First-principles data

## BaSrSn3O8 [Cm]
LDA (VWN) results
remark: doubtful: it includes the strain energy of another functional's geometry
energy of mixing from Ba2Sn3O8 and Sr2Sn3O8 in the C2/m structure: 7.180 meV/atom